With DFT (LDA), we obtain for the As_S defect (5-fold site) in Y2S3 (yttrium(III) sulfide) (Pnma) (As doping level: 8.33%) (remark: doubtful) a total magnetization of the cell of 0.371 μB and a largest on-site spin moment of 0.101 μB.
With DFT (r2SCAN), we obtain for the Re_Ga defect in delafossite copper gallium oxide (R-3m) (Re doping level: 14.3%) (remark: doubtful: the run may have ended in a false, metastable or unconverged electronic or spin state) a total magnetization of the cell of 2.074 μB and a largest on-site spin moment of 1.310 μB.
Calculations on the K_Sr defect in CsSrF3 (cesium strontium fluoride) (Pm-3m) (substitution level 1/8) with DFT (r2SCAN) yield a total magnetization of the cell of 1 μB and a largest on-site spin moment of 0.162 μB.
Calculations on the Bi_Se defect (site 2 of 2) in MoSeTe (Imm2) (substitution level 1/8) with BEEF-vdW (remark: doubtful: the moment doesn't fit the electron count, so bands are partly filled on this k-mesh) yield a total magnetization of the cell of 0.745 μB and a largest on-site spin moment of 0.139 μB.
With DFT-PBEsol, we obtain for Sb substituting for Te (4-fold site) in K2Te5 (C2/m) (1 in 20) (remark: doubtful) a total magnetization of the cell of 0.467 μB and a largest on-site spin moment of 0.040 μB.
With r2SCAN+D3(BJ), we obtain for the P_S defect in K2WO3S (P-1) (substitution level 1/4) a total magnetization of the cell of 1 μB and a largest on-site spin moment of 0.426 μB.
Calculations on a neutral La vacancy (site 1 of 2) in NaLa2TaO6 (R3) (30-atom cell) with DFT-PBEsol yield a total magnetization of the cell of 3 μB.
Calculations on the Ru_Fe^0 defect in Mg2RuFeO6 (R3) (40-site supercell) with DFT (r2SCAN) (remark: doubtful: the cells may be in different spin or electronic states, so their differences needn't come from the stated change) yield a total magnetization of the cell of 22 μB.